{"compound": "CuAgAu2O4", "space_group": "P21/m", "method": "rev-vdW-DF2", "remark": "doubtful: the cell and its end members may not have kept one structure", "energy of mixing from AgAuO2 and CuAuO2 in the P21/m structure [meV/atom]": 28.71}